the product complex for the gas-phase ligand-exchange reaction TaHF₄ + AlH₃ → TaH₂F₃ + AlH₂F (spin singlet) was studied in ωB97X-D3(BJ), where its Mayer bond order (MBO) of the additional F–Al bond linking the reactants equals 0.61 and its Hirshfeld group charge Q of the atoms originating from the first reactant equals -0.19 e.